First-principles data

crystal  system  theory  remark  result
bare Ir(111)  N atom (bonded to O and Co) of intact adsorbed Co(CO)3(NO), coverage 0.98 per nm²  RPBE ΔSCF on r2SCAN+rVV10 geometries  its lab check passed, but had no case like this; at best metastable, as a reacted form is lower  N 1s binding energy (referenced to the Fermi level, calibrated to one measured line) 400.29 eV
bare β-Si3N4 (0001) surface  surface N atom (bonded to 2 Si, and to C of the adsorbate; 0.2 Å below the adsorbate-free surface's top heavy atom) beside intact adsorbed HCOOH, adsorbed at an areal density of 0.67/nm²  HSE06 ΔSCF on r2SCAN+rVV10 geometries  its lab check passed, but had no case like this; the surface is metastable, as it has a lower form; at best metastable, as a reacted form is lower  E_B(N 1s) (adsorbate-free surface E_vac = 0, calibrated to one experimental line) 403.99 eV; E_B(N 1s) − E_B(substrate N 1s) 1.33 eV
bare Cu(111)  N atom (bonded to 2 C and Si) of intact adsorbed SiH2(NMe2)2, coverage 1.14 per nm²  RPBE ΔSCF on r2SCAN+rVV10 geometries  its lab check passed, but had no case like this; the hole is probably overscreened in this small cell  N 1s binding energy (referenced to the Fermi level, calibrated to one measured line) 398.70 eV
W(110) (clean surface)  N atom (in C8H24N4Ta; bonded to 2 C and Ta, and to W of the surface; one of 3 alike) of the adsorbed product of the step Ta(NMe2)5 → Ta(NMe2)4* + NMe2*, adsorbed at an areal density of 0.88/nm²  RPBE ΔSCF on r2SCAN+rVV10 geometries  its lab check passed, but had no case like this; the product may have lower forms  N 1s binding energy (referenced to the Fermi level, calibrated to one measured line) 399.22 eV
Mo(110) (clean surface)  N atom (in C4H12N2Ti; bonded to 2 C and Ti, and to Mo of the surface) of the adsorbed product of the step Ti(NMe2)3* → Ti(NMe2)2* + NMe2* (earlier: Ti(NMe2)4 dissociates at its bond to NMe2), adsorbed at an areal density of 0.89/nm²  PBEsol ΔSCF on r2SCAN+rVV10 geometries  its lab check passed, but had no case like this; the product may have lower forms  N 1s binding energy (referenced to the Fermi level, calibrated to one measured line) 398.70 eV
monoclinic HfO2(001) hydroxylated to 7.6 bridged OH groups/nm²  N atom (in C8H26N4Zr; bonded to H, 2 C and Zr; donating an H bond to O; one of 2 alike) of reacted Zr(NMe2)4 (turned into C8H26N4Zr (with H2 from the slab, on O)), adsorbed at an areal density of 0.95/nm²  PBEsol ΔSCF on r2SCAN+rVV10 geometries  its lab check passed, but had no case like this; other products may be lower  E_B(N 1s) (adsorbate-free surface E_vac = 0, calibrated to one experimental line) 404.55 eV
CoSi2(111) without adsorbates, its outer trilayer consisting of one Co plane between two Si planes  N atom (bonded to H, N and C) of intact adsorbed benzotriazole, adsorbed at an areal density of 0.91/nm²  RPBE ΔSCF on r2SCAN+rVV10 geometries  its lab check passed, but had no case like this  N 1s binding energy (referenced to the Fermi level, calibrated to one measured line) 401.14 eV
hydroxylated monoclinic ZrO2(-111), with 4.5 bridging OH per nm²  N atom (in C4H12HfN2; bonded to 2 C and Hf, and to Zr of the surface) of the adsorbed product of the step O-H* + O-Hf(NMe2)3* → (O)2Hf(NMe2)2* + HNMe2 (earlier: Hf(NMe2)4 binds at O-H and loses NMe2 as HNMe2), coverage 0.75 per nm²  HSE06 ΔSCF on r2SCAN+rVV10 geometries  its lab check passed, but had no case like this; the product may have lower forms  E_B(N 1s) (adsorbate-free surface E_vac = 0, calibrated to one experimental line) 402.68 eV
bare Si0.5Ge0.5(100), with buckled dimers (p(2×2))  N atom (in FN; bonded to F, and to Si and Ge of the surface) of reacted NF3 (split into FN (on Ge and Si), F (on Si) and F (on Ge)), coverage 0.82 per nm²  PBEsol ΔSCF on r2SCAN+rVV10 geometries  one random arrangement of the alloy; other products may be lower; less sure, as electrons probably drifted into a level that the hole pulls down  E_B(N 1s) (adsorbate-free surface E_vac = 0, calibrated to one experimental line) 403.75 eV
(101)-oriented α-cristobalite SiO2 with a single-silanol surface concentration of 4.9 × 10¹⁴ cm⁻²  N atom (in a molecule with no bond to the surface; bonded to 2 C and W; accepting an H bond from O; one of 2 alike) of intact adsorbed W(NtBu)2(NMe2)2, adsorbed at an areal density of 0.61/nm²  PBEsol ΔSCF on r2SCAN+rVV10 geometries  its lab check passed, but had no case like this  E_B(N 1s) (adsorbate-free surface E_vac = 0, calibrated to one experimental line) 404.05 eV
NH-terminated TiN(111) (1 ML of NH on the sites of the next N layer)  surface N atom (bonded to 3 Ti, and to In of the adsorbate; level with the adsorbate-free surface's top heavy atom) beside the adsorbed product of the step N-H* + InMe3 → N-InMe2* + CH4, adsorbed at an areal density of 1.08/nm²  r2SCAN ΔSCF on r2SCAN+rVV10 geometries  its lab check passed, but had no case like this; an idealized termination; the product may have lower forms  N 1s binding energy (referenced to the Fermi level, calibrated to one measured line) 396.03 eV; E_B(N 1s) − E_B(substrate N 1s) -1.19 eV; initial-state N 1s chemical shift referenced to the substrate signal -1.17 eV; N 1s final-state shift vs. the substrate line -0.02 eV
amorphous InGaZnO4 with 6.9 OH per nm²  N atom (in C6H18N3Ta; bonded to 2 C and Ta; N-C 1.45 Å, N-Ta 1.99 Å; one of 2 alike) of the adsorbed product of the step O-H* + O-Ta(NMe2)4* → (O)2Ta(NMe2)3* + HNMe2 (earlier: Ta(NMe2)5 binds at O-H and loses NMe2 as HNMe2), coverage 0.86 per nm²  HSE06 ΔSCF on r2SCAN+rVV10 geometries  its lab check passed, but had no case like this; one small patch, and a learned potential made the glass; the surface is metastable, as it has a lower form; the product may have lower forms  E_B(N 1s) (adsorbate-free surface E_vac = 0, calibrated to one experimental line) 403.42 eV
hydroxylated wurtzite ZnO(10-10), with 3.0 terminal OH, 3.0 bridging OH and 3.0 H2O per nm² of surface  N atom (in C6H18N3Zr; bonded to 2 C and Zr; one of 3 alike) of the adsorbed product of the step O-H* + Zr(NMe2)4 → O-Zr(NMe2)3* + HNMe2, adsorbed at an areal density of 0.75/nm²  r2SCAN ΔSCF on r2SCAN+rVV10 geometries  its lab check passed, but had no case like this; the product may have lower forms  E_B(N 1s) (adsorbate-free surface E_vac = 0, calibrated to one experimental line) 402.08 eV
clean GaN(10-10)  N atom (bonded to 2 C and Ti; one of 2 alike) of intact adsorbed Ti(NMe2)4, adsorbed at an areal density of 1.01/nm²  PBEsol ΔSCF on r2SCAN+rVV10 geometries  its lab check passed, but had no case like this; partly dissociated, with a bond stretched by over 18%  E_B(N 1s) (adsorbate-free surface E_vac = 0, calibrated to one experimental line) 403.40 eV; E_B(N 1s) − E_B(substrate N 1s) 1.32 eV
Al(111) (clean surface)  N atom (in C6H18N3Sn; bonded to 2 C and Sn) of reacted Sn(NMe2)4 (split into C6H18N3Sn (on Al) and C2H6N (on Al)), adsorbed at an areal density of 0.91/nm²  PBEsol ΔSCF on r2SCAN+rVV10 geometries  its lab check passed, but had no case like this; other products may be lower; the hole is probably overscreened in this small cell; a charge-transfer final state, so the main line may lie higher  N 1s binding energy (referenced to the Fermi level, calibrated to one measured line) 397.92 eV
bare, distorted (100) surface of cubic TaN  N atom (bonded to H, C and Si, and to Ta of the surface; one of 2 alike) of intact adsorbed SiH2(NHtBu)2, adsorbed at an areal density of 0.65/nm²  RPBE ΔSCF on r2SCAN+rVV10 geometries  its lab check passed, but had no case like this; the thin slab distorts; the surface is metastable, as it has a lower form; the slab is probably too thin, so it may be 0.4 eV off; the hole is probably overscreened in this small cell  N 1s binding energy (referenced to the Fermi level, calibrated to one measured line) 399.84 eV; E_B(N 1s) − E_B(substrate N 1s) 1.39 eV
unpassivated silicon (100) in the p(2×2) tilted-dimer structure  N atom (in C8H21N2Si; bonded to H, C and Si) of reacted SiH2(NHtBu)2 (split into C8H21N2Si (on Si) and H (on Si)), adsorbed at an areal density of 0.42/nm²  r2SCAN ΔSCF on r2SCAN+rVV10 geometries  its lab check passed, but had no case like this; other products may be lower  E_B(N 1s) (adsorbate-free surface E_vac = 0, calibrated to one experimental line) 403.85 eV
clean AlN(10-10)  surface N atom (bonded to 3 Al, and to C of the adsorbate; 0.1 Å above the adsorbate-free surface's top heavy atom) beside intact adsorbed CF2, adsorbed at an areal density of 1.08/nm²  HSE06 ΔSCF on r2SCAN+rVV10 geometries  its lab check passed, but had no case like this; at best metastable, as a reacted form is lower  E_B(N 1s) (adsorbate-free surface E_vac = 0, calibrated to one experimental line) 402.65 eV; E_B(N 1s) − E_B(substrate N 1s) 1.52 eV